Calculated properties

Formula & Space group & Case & Method & Remark & Result & lab value \\
\hline
Ni7Ge2Si2 & P3m1 & at 9 GPa & DFT (r2SCAN) & - & lattice constant a 3.841 Å; lattice constant c 9.653 Å; density 8.242 g/cm³; mean distance to the nearest neighbour 2.278 Å; shortest distance from Ge to its first shell of neighbours 2.218 Å; longest distance from Ge to its first shell of neighbours 2.572 Å & - \\
orthorhombic Mn$_{2}$SeTe & Pmmn & +2% equibiaxial strain in (001) & DFT (r2SCAN) & not the ground state & lattice constant a 4.073 Å; lattice constant b 5.821 Å; lattice constant c 7.931 Å; density 5.588 g/cm³; mean distance to the nearest neighbour 2.784 Å; shortest distance from Mn to its first shell of neighbours 2.727 Å & - \\
tetragonal Au$_{2}$Ag$_{2}$Ga & P4/mbm & -1% axial strain in the [110] direction & DFT (r2SCAN) & - & lattice constant a 6.703 Å; lattice constant c 4.135 Å; density 12.14 g/cm³; mean distance to the nearest neighbour 2.647 Å; shortest distance from Au to its first shell of neighbours 2.550 Å; longest distance from Au to its first shell of neighbours 2.900 Å & - \\
tetragonal Zr$_{4}$N$_{5}$ & I4/m & +0.8% equibiaxial strain in (001) & DFT (r2SCAN) & - & lattice constant a 7.321 Å; lattice constant c 4.433 Å; density 6.079 g/cm³; mean distance to the nearest neighbour 2.190 Å; shortest distance from N to its first shell of neighbours 2.185 Å; longest distance from N to its first shell of neighbours 2.450 Å & - \\
orthorhombic In$_{2}$Te & Cmcm & at 2 GPa & DFT (r2SCAN) & - & lattice constant a 4.311 Å; lattice constant b 12.96 Å; lattice constant c 6.238 Å; density 6.809 g/cm³; mean distance to the nearest neighbour 3.043 Å; shortest distance from In to its first shell of neighbours 3.037 Å & In2Te (phase not stated) at ambient pressure: density 6.47 g/cm³ \\
B2 RhIn & - & - & DFT (r2SCAN) & - & lattice constant a 3.209 Å; density 10.94 g/cm³; mean distance to the nearest neighbour 2.779 Å; shortest distance from Rh to its first shell of neighbours 2.779 Å; longest distance from Rh to its first shell of neighbours 2.779 Å & a = 3.2 Å (CsCl type (B2)) \\
monoclinic NaAgMnTe$_{2}$ & Cm & at 0.5 GPa & DFT (r2SCAN) & - & lattice constant a 7.838 Å; lattice constant b 4.533 Å; lattice constant c 7.629 Å; density 5.403 g/cm³; mean distance to the nearest neighbour 2.845 Å; shortest distance from Mn to its first shell of neighbours 2.732 Å & - \\
Hf3ZrRu4 & Pmmm & - & DFT (r2SCAN) & - & lattice constant a 3.235 Å; lattice constant b 4.578 Å; lattice constant c 9.157 Å; density 12.62 g/cm³; mean distance to the nearest neighbour 2.796 Å & - \\
monoclinic Pb$_{3}$Sb$_{2}$O$_{8}$ & C2/m & -1.5% equibiaxial strain in (001) & r2SCAN+rVV10 & - & lattice constant a 10.82 Å; lattice constant b 6.366 Å; lattice constant c 7.959 Å; density 8.034 g/cm³; mean distance to the nearest neighbour 2.026 Å; shortest distance from Sb to its first shell of neighbours 1.902 Å & unstrained Pb3Sb2O8 (phase not stated): density 6.58 g/cm³ (293 K) \\
monoclinic In$_{4}$Al$_{2}$NSb$_{5}$ & Pm & - & DFT (r2SCAN) & - & lattice constant a 7.562 Å; lattice constant b 4.360 Å; lattice constant c 10.68 Å; density 5.357 g/cm³; mean distance to the nearest neighbour 2.542 Å; β of the conventional cell 90.37 ° & - \\
monoclinic Ta$_{3}$Nb$_{2}$VAs$_{3}$P$_{3}$ & C2 & +4.5% axial strain in the [001] direction & DFT (r2SCAN) & - & lattice constant a 4.772 Å; lattice constant b 11.36 Å; lattice constant c 7.860 Å; density 9.109 g/cm³; mean distance to the nearest neighbour 2.535 Å; shortest distance from As to its first shell of neighbours 2.547 Å & - \\
cubic lanthanum(III) oxide & Ia$\bar{3}$ & - & DFT (r2SCAN) & - & lattice constant a 11.37 Å; density 5.896 g/cm³; mean distance to the nearest neighbour 2.418 Å & a = 11.38 Å (bixbyite type), density 5.898 g/cm³ (cubic) \\